- BiY₄AsO₄ (C2/m, No. 12): vdW-DF density of states within about 0.2 eV of the Fermi level 0.144 states/eV per atom
- SbGa₃N₄ (Pm, No. 6): DFT-PBE (remark: doubtful) density of states within about 0.2 eV of the Fermi level 0.062 states/eV per atom
- CdGeCO (R3m, No. 160): DFT-PBEsol density of states within about 0.2 eV of the Fermi level 0.452 states/eV per atom, mean Fermi velocity 3.151 10⁵ m/s
- ReMgSr₂O₆ (Fm3̄m, No. 225), P = 20 GPa: WC density of states within about 0.2 eV of the Fermi level 0.396 states/eV per atom
- MoN (P6₃/mmc, No. 194): DFT (LDA) density of states within about 0.2 eV of the Fermi level 0.397 states/eV per atom
- NiCuAl4 (Cmmm): DFT-PBEsol density of states within about 0.2 eV of the Fermi level 0.346 states/eV per atom
- PtTiSi₂ (P2₁/m, No. 11), +1.5% isotropic strain within the (001) plane: DFT-PBE density of states within about 0.2 eV of the Fermi level 0.337 states/eV per atom
- Ir4SiGe3 (Cm), on the lattice of Co4SiGe3: DFT-PBEsol density of states within about 0.2 eV of the Fermi level 0.343 states/eV per atom
- Nb2TiO6 (P-3m1): DFT (LDA) density of states within about 0.2 eV of the Fermi level 0.724 states/eV per atom, spin polarisation near the Fermi level 65.44 %, largest spin moment on one atom 0.524 μB
- MoSi (P2₁3, No. 198): DFT-PBE density of states within about 0.2 eV of the Fermi level 0.692 states/eV per atom
- ZrLaBr₂ (R3m, No. 160), -1% isotropic strain within the (0001) plane: DFT (LDA) (remark: doubtful: the average over energy may be far from the value at the Fermi level itself, and can even change the other way) density of states within about 0.2 eV of the Fermi level 1.087 states/eV per atom
- TaSTe (P6̄m2, No. 187): LAK density of states within about 0.2 eV of the Fermi level 1.082 states/eV per atom
- beta-AlNi: DFT-PBEsol density of states within about 0.2 eV of the Fermi level 0.414 states/eV per atom, mean Fermi velocity 7.342 10⁵ m/s
- Mn2FePt3 (Pmmm): LAK (remark: not the ground state) density of states within about 0.2 eV of the Fermi level 0.396 states/eV per atom, spin polarisation near the Fermi level -35.75 %, largest spin moment on one atom 3.975 μB
- NaS (F4̄3m, No. 216): DFT-PBE density of states within about 0.2 eV of the Fermi level 3.014 states/eV per atom, mean Fermi velocity 1.169 10⁵ m/s, energy relative to the P63/mmc structure 757.6 meV/atom
- SnIn₄Ag₃ (Pm, No. 6): DFT-PBE density of states within about 0.2 eV of the Fermi level 0.371 states/eV per atom